Simulation summary

Q: What does DFT-r2SCAN give for a (100)-oriented surface of ordered Sn0.125Ge0.875 (P-43m) (remark: on the Ge side of (100), next to Ge)?
A: The r2SCAN H2(g) dissociative chemisorption barrier is 0.56 eV, the energy of dissociatively adsorbed H2 with adjacent fragments, using the r²SCAN functional is -1.19 eV and the transition-state energy ETS for dissociative adsorption of H2 (r²SCAN) is 0.56 eV.

Task: estimate the DFT-r2SCAN result for a (010)-oriented surface of ZrSi2 (zirconium disilicide) (Cmcm) (remark: on (010), next to Si and Zr).
Answer: r2SCAN H2(g) dissociative chemisorption barrier 0.6 eV, energy barrier for H2 dissociation from the molecularly adsorbed state (r²SCAN) 0.67 eV and transition-state energy ETS for dissociative adsorption of H2 (r²SCAN) 0.60 eV

Q: What does DFT-r2SCAN give for a (105)-oriented surface of PbY2O2 (lead yttrium oxide) (I4/mmm) (remark: on (105), nearest to Pb and Y)?
A: The r2SCAN H2(g) dissociative chemisorption barrier is 0.07 eV.

Q: What does DFT-r2SCAN give for a (001)-oriented surface of MnScVO4 (manganese scandium vanadium oxide) (P4_122) (remark: on (001), next to Mn and O)?
A: The r2SCAN H2(g) dissociative chemisorption barrier is 0.21 eV, the transition-state energy ETS for dissociative adsorption of H2 (r²SCAN) is 0.21 eV and the energy of dissociatively adsorbed H2 with adjacent fragments, using the r²SCAN functional is -0.11 eV.

Q: What does DFT-r2SCAN give for the (110) surface of Y12Ga3O5 (Ia-3d) (remark: on (110), with the saddle 0.09 eV below the gas)?
A: The r2SCAN H2(g) dissociative chemisorption barrier is 0 eV.

Task: estimate the DFT-r2SCAN result for a (001)-oriented surface of intermetallic MnPt4 (P2/m) (remark: on (001), nearest to Pt).
Answer: r2SCAN H2(g) dissociative chemisorption barrier 0.01 eV

Q: What does the study of a molecule's splitting in DFT (r²SCAN, on a path from the gas that only a learned potential relaxed) give for a (001)-oriented surface of Rh8Zn6Te (rhodium zinc telluride) (P4/mmm) (remark: on (001))?
A: The r2SCAN H2(g) dissociative chemisorption barrier is 0 eV.

Task: estimate the DFT-r2SCAN result for a (211)-oriented surface of Ca6SnO8 (calcium tin oxide) (Fm-3m) (remark: on (211), with the saddle 0.11 eV below the gas).
Answer: r2SCAN H2(g) dissociative chemisorption barrier 0 eV

Q: What does DFT-r2SCAN give for a (010)-oriented surface of CuInS2 (copper indium disulfide) (Cm) (remark: on (010), next to In and S)?
A: The r2SCAN H2(g) dissociative chemisorption barrier is 0.44 eV, the energy barrier for H2 dissociation from the molecularly adsorbed state (r²SCAN) is 0.51 eV, the transition-state energy ETS for dissociative adsorption of H2 (r²SCAN) is 0.44 eV and the energy of dissociatively adsorbed H2 with adjacent fragments, using the r²SCAN functional is -0.07 eV.

Q: What does DFT-r2SCAN give for the (100) surface of Mg3Ni2 (P21/m) (remark: on (100), next to Mg and Ni)?
A: The r2SCAN H2(g) dissociative chemisorption barrier is 0.32 eV, the transition-state energy ETS for dissociative adsorption of H2 (r²SCAN) is 0.32 eV and the energy of dissociatively adsorbed H2 with adjacent fragments, using the r²SCAN functional is -1.06 eV.

Q: What does DFT-r2SCAN give for a (100)-oriented surface of intermetallic Pd8Au7In3 (Cmmm) (remark: on (100), next to Au)?
A: The r2SCAN H2(g) dissociative chemisorption barrier is 0.67 eV, the energy of dissociatively adsorbed H2 with adjacent fragments, using the r²SCAN functional is 0.15 eV and the transition-state energy ETS for dissociative adsorption of H2 (r²SCAN) is 0.67 eV.

Task: estimate the DFT-r2SCAN result for a (001)-oriented surface of IrSiTe (Pbca) (remark: on (001), nearest to Ir).
Answer: r2SCAN H2(g) dissociative chemisorption barrier 0.01 eV and transition-state energy ETS for dissociative adsorption of H2 (r²SCAN) 0.01 eV

Q: What does DFT-r2SCAN give for a (0001)-oriented surface of Mg4Pd5Sb4 (magnesium palladium antimonide) (R3m) (remark: on the Mg side of (0001), nearest to Pd)?
A: The r2SCAN H2(g) dissociative chemisorption barrier is 0.27 eV, the energy of dissociatively adsorbed H2 with adjacent fragments, using the r²SCAN functional is -0.02 eV and the transition-state energy ETS for dissociative adsorption of H2 (r²SCAN) is 0.27 eV.

Task: estimate the DFT-r2SCAN result for a (101)-oriented surface of marcasite-type ruthenium diphosphide (Pnnm) (remark: on (101), nearest to P and Ru).
Answer: r2SCAN H2(g) dissociative chemisorption barrier 0.52 eV, energy barrier for H2 dissociation from the molecularly adsorbed state (r²SCAN) 1.03 eV and transition-state energy ETS for dissociative adsorption of H2 (r²SCAN) 0.52 eV

Task: estimate the DFT-r2SCAN result for the (11-26) surface of Ni9Zn2Ga6Al (R-3) (remark: on (11−26), nearest to Ni).
Answer: r2SCAN H2(g) dissociative chemisorption barrier 0.09 eV

Q: What does DFT-r2SCAN give for the (310) surface of Mg3Cu2 (P4132) (remark: on (310), next to Cu)?
A: The r2SCAN H2(g) dissociative chemisorption barrier is 0.24 eV, the energy barrier for H2 dissociation from the molecularly adsorbed state (r²SCAN) is 0.39 eV and the transition-state energy ETS for dissociative adsorption of H2 (r²SCAN) is 0.24 eV.

Q: What does DFT-r2SCAN give for a (001)-oriented surface of KLiTa4Te3 (potassium lithium tantalum telluride) (P4/mmm) (remark: on the Te side of (001), next to Ta and Te)?
A: The r2SCAN H2(g) dissociative chemisorption barrier is 2.24 eV, the energy of dissociatively adsorbed H2 with adjacent fragments, using the r²SCAN functional is 1.90 eV and the transition-state energy ETS for dissociative adsorption of H2 (r²SCAN) is 2.24 eV.

Q: What does DFT-r2SCAN give for the (010) surface of MoGaAl (Cmcm) (remark: on (010), with the saddle 0.58 eV below the gas)?
A: The r2SCAN H2(g) dissociative chemisorption barrier is 0 eV.

Q: What does DFT-r2SCAN give for a (-111)-oriented surface of Co2ZnGa4Ge (cobalt zinc gallium germanide) (P-1) (remark: on the CoGaGe side of (−111), nearest to Co)?
A: The r2SCAN H2(g) dissociative chemisorption barrier is 0.1 eV.

Q: What does DFT-r2SCAN give for a (001)-oriented surface of Rh2SnTe (rhodium tin telluride) (P2_1/m) (remark: on (001), with the saddle 0.38 eV below the gas)?
A: The r2SCAN H2(g) dissociative chemisorption barrier is 0 eV.

Q: What does DFT-r2SCAN give for a (0001)-oriented surface of Hf6Hg4C5 (hafnium mercury carbide) (P-3m1) (remark: on (0001), next to Hg)?
A: The r2SCAN H2(g) dissociative chemisorption barrier is 1.54 eV, the transition-state energy ETS for dissociative adsorption of H2 (r²SCAN) is 1.54 eV and the energy of dissociatively adsorbed H2 with adjacent fragments, using the r²SCAN functional is 1.09 eV.

Task: estimate the DFT-r2SCAN result for a (131)-oriented surface of ThCoGe2 (thorium cobalt germanide) (Cmcm) (remark: on (131), with the saddle 0.27 eV below the gas).
Answer: r2SCAN H2(g) dissociative chemisorption barrier 0 eV

Task: estimate the DFT-r2SCAN result for the (10-116) surface of Dy2Mg2NiCuBi4 (R3m) (remark: on the first side of (1 0 −1 16), with the saddle 0.63 eV below the gas).
Answer: r2SCAN H2(g) dissociative chemisorption barrier 0 eV

Task: estimate the DFT-r2SCAN result for a (102)-oriented surface of SnZn2SiAs4 (I-42m) (remark: on (102), next to As and Sn).
Answer: r2SCAN H2(g) dissociative chemisorption barrier 0.43 eV, transition-state energy ETS for dissociative adsorption of H2 (r²SCAN) 0.43 eV and energy of dissociatively adsorbed H2 with adjacent fragments, using the r²SCAN functional -0.32 eV